First-principles data

According to r²SCAN+rVV10, SrScNi2Ga2 (P-3m1) has an average volume per atom of 19 Å3/atom.

According to PBEsol, Zr7W6O30 (P3) (remark: without LO-TO splitting) has a highest phonon wavenumber at q = 0 (without LO–TO splitting) of 972 1/cm.

At the r²SCAN50 level, CsSbH (C2/m) shows a calculated direct band gap of 3.074 eV.

At the PBEsol level, YAgSe2 (R-3m) (at the lattice parameters of ScAgSe2) shows an orientationally averaged effective hole mass (harmonic average) of 0.235 m₀.

According to mBEEF, Mg2LaAs2 (P-3m1) has an average volume per atom of 24 Å3/atom.

At the PBEsol level, CsAuTeSe2 (C2/c) shows an average volume per atom of 32 Å3/atom.

According to LDA, TaCo4Al5 (P4/mmm) ((001)-plane biaxial strain: -0.5%) has a DOS near EF (about ±0.2 eV) of 0.494 states/eV per atom.

At the PBEsol level, Rb3TaS4 (I-43m) shows an electron band mass of 0.90 m₀.

At the PBEsol level, NiWSb2 (P63/mmc) shows a c33 of 235.7 GPa, a c44 of 118.4 GPa, a ν (Hill average) of 0.303, a speed of sound (longitudinal, polycrystalline) of 4.609 km s⁻¹, a vt (polycrystal) of 2.451 km s⁻¹ and a Debye temperature ΘD from the average sound velocity of 308.9 K.

Experiment gives ZnS (phase not stated) an electron mass of 0.28 m_e (300 K). At the SCAN level, 6H-ZnS (P63mc) shows an electron band mass of 0.19 m₀.

At the r²SCAN+D3(BJ) level, La6GeSb2 (Amm2) shows a DOS near EF (about ±0.2 eV) of 1.028 states/eV per atom.

At the r2SCAN level, MnRu (Pm-3m) (at the lattice parameters of MnFe) shows a net magnetization of 1.5 μB/atom.

According to PET-MAD-S 1.6 (machine-learned potential), Ga6AsP5 (C222) has a B0 of 75 GPa.

According to BEEF-vdW, La2Mn3ZnGe4 (P-4m2) has a net magnetization of 0.7 μB/atom.

At the r²SCAN+D3(BJ) level, TiS2O6 (P-3m1) (remark: doubtful: two programs disagree under rev-vdW-DF2) shows a c-axis lattice parameter of 5.256 Å.

At the r2SCAN level, CdSnMg2O4 (Pmm2) shows a density ρ of 4.168 g cm⁻³, a mean nearest-neighbour distance of 2.034 Å, a unit-cell edge length a of 5.608 Å, a b-axis length of 5.641 Å, a c-axis lattice parameter of 4.328 Å and a mean Mg-site bond distance (CN = 4) of 1.985 Å.